compound  space group  theory  result
Sb3As2  R-3m  r2SCAN+rVV10  antimony 5s density of states at the Fermi energy per eV per antimony atom 0.057; antimony 5p density of states at the Fermi energy per eV per antimony atom 0.38; arsenic 4s density of states at the Fermi energy per eV per arsenic atom 0.052; arsenic 4p density of states at the Fermi energy per eV per arsenic atom 0.38
RhFe15  Pm-3m  r2SCAN  iron 3d density of states at the Fermi energy per eV per iron atom 0.68; rhodium 4d density of states at the Fermi energy per eV per rhodium atom 0.33
TaV5Ru6  Cmmm  r2SCAN  tantalum 5d density of states at the Fermi energy per eV per tantalum atom 0.50; vanadium 3d density of states at the Fermi energy per eV per vanadium atom 1.49; ruthenium 4d density of states at the Fermi energy per eV per ruthenium atom 0.63
Pd12La2Sb7  P-3  r2SCAN  lanthanum 5d density of states at the Fermi energy per eV per lanthanum atom 0.53; lanthanum 4f density of states at the Fermi energy per eV per lanthanum atom 0.073; palladium 4d density of states at the Fermi energy per eV per palladium atom 0.21; antimony 5s density of states at the Fermi energy per eV per antimony atom 0.029; antimony 5p density of states at the Fermi energy per eV per antimony atom 0.36
AcPd2F8  Immm  r2SCAN  palladium 4d density of states at the Fermi energy per eV per palladium atom 0.61; actinium 6d density of states at the Fermi energy per eV per actinium atom 0.006; actinium 5f density of states at the Fermi energy per eV per actinium atom 0.007; fluorine 2p density of states at the Fermi energy per eV per fluorine atom 0.055
Hf3MnIr2  Cmmm  r2SCAN  hafnium 5d density of states at the Fermi energy per eV per hafnium atom 0.27; manganese 3d density of states at the Fermi energy per eV per manganese atom 0.13; iridium 5d density of states at the Fermi energy per eV per iridium atom 0.23
Bi3Pd5Ba  Cmcm  r2SCAN  barium 5d density of states at the Fermi energy per eV per barium atom 0.41; palladium 4d density of states at the Fermi energy per eV per palladium atom 0.30; bismuth 6s density of states at the Fermi energy per eV per bismuth atom 0.042; bismuth 6p density of states at the Fermi energy per eV per bismuth atom 0.51
Al2CuZr  R-3m  r2SCAN  zirconium 4d density of states at the Fermi energy per eV per zirconium atom 0.62; copper 3d density of states at the Fermi energy per eV per copper atom 0.066; aluminum 3p density of states at the Fermi energy per eV per aluminum atom 0.11
In3Au4Ag4  Immm  r2SCAN  silver 4d density of states at the Fermi energy per eV per silver atom 0.048; gold 5d density of states at the Fermi energy per eV per gold atom 0.075; indium 5s density of states at the Fermi energy per eV per indium atom 0.18; indium 5p density of states at the Fermi energy per eV per indium atom 0.33
ScPtRa2O6  Fm-3m  r2SCAN  radium 6d density of states at the Fermi energy per eV per radium atom 0.077; platinum 5d density of states at the Fermi energy per eV per platinum atom 1.56; scandium 3d density of states at the Fermi energy per eV per scandium atom 0.052; oxygen 2p density of states at the Fermi energy per eV per oxygen atom 0.51
NpBPO  Pmc21  r2SCAN  neptunium 6d density of states at the Fermi energy per eV per neptunium atom 0.11; neptunium 5f density of states at the Fermi energy per eV per neptunium atom 0.18; boron 2p density of states at the Fermi energy per eV per boron atom 0.090; phosphorus 3p density of states at the Fermi energy per eV per phosphorus atom 0.025; oxygen 2p density of states at the Fermi energy per eV per oxygen atom 0.031
IrNi  R-3m  r2SCAN  nickel 3d density of states at the Fermi energy per eV per nickel atom 1.07; iridium 5d density of states at the Fermi energy per eV per iridium atom 0.99